Mg2Hg4SeS5 (space group Cm)
functional: r2SCAN
mean electron effective mass: 0.14 m_e

ordered In0.5Ga0.5Se0.25S0.75 (space group Pm)
functional: PBEsol
mean electron effective mass: 0.36 m_e

Mg2CdTe2Se (space group Cmc21)
functional: r2SCAN
mean electron effective mass: 0.19 m_e

Cs3Li2Br5 (space group Imm2)
functional: r2SCAN
mean electron effective mass: 0.34 m_e

SrGe2S3 (space group P-3m1)
functional: PBEsol
mean electron effective mass: 0.23 m_e

In3Ga3PAs5 (space group Pmm2)
functional: mTASK
mean electron effective mass: 0.06 m_e

BiSAt (space group P21/m)
functional: r2SCAN+rVV10
mean electron effective mass: 0.24 m_e

ordered CdBeS1.5Se0.5 (space group Pmm2)
functional: PBEsol
mean electron effective mass: 0.20 m_e

MgGeN2 (space group P3m1)
functional: AM05
remark: doubtful: the gap is so narrow that the bands may be inverted
mean electron effective mass: 0.12 m_e

K2GaYO4 (space group P2/m)
functional: HISS+SOC
mean electron effective mass: 0.37 m_e

HfSnS4 (space group I-4)
functional: r2SCAN
mean electron effective mass: 0.61 m_e

SnPb3S8 (space group R-3)
functional: LDA
remark: doubtful: the gap is so narrow that the bands may be inverted
mean electron effective mass: 0.65 m_e

Rb2MgGeTe4 (space group I-42m)
functional: HISS
mean electron effective mass: 0.40 m_e

ordered Mg0.5Hg0.5O (space group R-3m)
functional: TASK
mean electron effective mass: 0.55 m_e

ordered Sn0.5Si0.5O2 (space group Pnc2)
functional: rMS-RPBEl
mean electron effective mass: 0.26 m_e

Mg3Cd3Se2Te4 (space group P3m1)
functional: PBEsol+D3(BJ)
mean electron effective mass: 0.11 m_e